Computed values

Calculations on La2SnCl2 (lanthanum tin chloride) in R-3m with r²SCAN+rVV10 yield a density of 4.78 g/cm^3, an E_hull (compound itself excluded from the hull) of 77 meV per atom and a cohesive energy per atom of 4.82 eV atom⁻¹. With PBEsol+DMFT at 600 K with a fixed double counting, paramagnetic, we obtain for the Ni-Pd-Zn compound NiPd3Zn in I4mm (double counting: fixed, kelvin: 600) an Eg (DMFT, paramagnetic) of 0.0 eV. With DFT-r2SCAN, we obtain for Cs2ZnSiS4 in C2 an electronic part of the relative permittivity at the r²SCAN level of 3.55. With DFT-r2SCAN, we obtain for La4AsTe3 in P63/mmc a total magnetic moment per atom of 0.00 μ_B/atom. Calculations on Ta2ReNi2 in I4/mmm with DFT-r2SCAN yield an E_form of -0.38 eV atom⁻¹. With r²SCAN+U, we obtain for tripotassium hexafluorocobaltate in I4/m an E_form of -2.74 eV atom⁻¹. In the lab, FeVO3 (phase not stated) shows a saturation moment per atom of 0.03 μB (4.2 K, at 11 kG, weak net moment, vibrating coil magnetometer). Calculations on FeVO3 (iron vanadium oxide) in R-3 with DFT-r2SCAN yield a maximum on-site magnetic moment of 3.69 Bohr magnetons, a saturation magnetic polarisation Js of 0.70 T, a spin polarization ratio at the Fermi energy (absolute value) of 100 % and an energy of the lowest non-ferromagnetic order relative to the ferromagnetic state of -169 meV per magnetic atom. With DFT-r2SCAN, we obtain for Rb2CuVS4 in Fddd a density of 2.33 g/cm^3, an E_hull (compound itself excluded from the hull) of 122 meV per atom and a cohesive energy per atom of 3.83 eV atom⁻¹. Calculations on Eu2RhPd2Si3 in Amm2 with DFT-r2SCAN yield a density of 7.77 g/cm^3, an E_hull (compound itself excluded from the hull) of 22 meV per atom, a cohesive energy per atom of 4.90 eV atom⁻¹ and a D(EF) of 0.84 per eV per atom. Calculations on K2HgSn in Cmcm with DFT-PBE yield a density of 4.23 g/cm^3, an E_hull (compound itself excluded from the hull) of 10 meV per atom and a cohesive energy per atom of 1.54 eV atom⁻¹. Calculations on KPdRuF7 (potassium palladium ruthenium fluoride) in C2/c with DFT-r2SCAN yield a maximum on-site magnetic moment of 1.33 Bohr magnetons, a saturation magnetic polarisation Js of 0.00 T and an energy of the lowest non-ferromagnetic order relative to the ferromagnetic state of -14 meV per magnetic atom. With r²SCAN+rVV10, we obtain for RbAuSi4As4 in P2/m a shear modulus of 15 GPa and a Young's modulus of 39 GPa.